Computed values

Task: estimate the DFT (LDA) result for KInHf2O6 (P4/mmm) (at 5 GPa) (remark: doubtful: the gap is so narrow that the bands may be crossed or inverted).
Answer: computed electronic band gap 0.08 eV

Q: What does GW (G0W0@PBE) give for Al3PAs2 (I-4m2) (-0.75% uniaxial strain along [100])?
A: The computed electronic band gap is 2.09 eV.